Simulation summary

According to r2SCAN+rVV10 shifted to the HSE06 gap, C17H14FIO2S (P-1) has a refractive index at 589 nm (at 18° from a) of 1.64, a refractive index at 589 nm (at 19° from b) of 1.96 and a refractive index at 589 nm (at 24° from c) of 2.29.
At the DFT (r2SCAN) level, InV6Se8 (P-1) shows an energy of formation of -0.95 eV per atom.
At the DFT (r2SCAN) level, Eu1 Ge1 Zn1 (P6_3/mmc, #194) shows a mean Bader charge (Eu) of 1.35 e, a mean Bader charge (Zn) of -0.16 e and a mean Bader charge (Ge) of -1.18 e.
According to DFT (r2SCAN), In1 Mg1 Sc1 (P-62m, #189) has an absorption of a small sphere in water (400 to 700 nm) of 19 μm²/μm³ and an absorption of a small sphere in water (700 to 1350 nm) of 3.8 μm²/μm³.
At the DFT (r2SCAN) level, Cu1 Rh1 Si2 Y1 (I-4m2, #119) shows a width of hyperbolic range of 0.00 eV and a mean interband ε2 from 800 to 2500 nm of 33.
According to DFT (r2SCAN), LaNiPdP2 (P4/nmm) has a band centre from the Fermi level (filled shells, Pd 4d) of -3.46 eV, an electrons per atom (filled shells, P 3p) of 3.6 and a band centre from the Fermi level (filled shells, P 3p) of -4.11 eV.
At the r2SCAN+U+rVV10 level, Mn2PdO6 (P-31m) shows a shear modulus of 49.6 GPa, a Young's modulus of 123 GPa, a Poisson ratio of 0.23, a density of 5.36 g/cm³, a hydrostatic bulk modulus of 43.1 GPa and a universal anisotropy index of 12.
According to DFT (r2SCAN), Al1 Fe2 Mn1 (F-43m, #216) has a mean Bader charge (Fe) of -0.45 e, a mean Bader charge (Mn) of -0.21 e and a mean Bader charge (Al) of 1.12 e.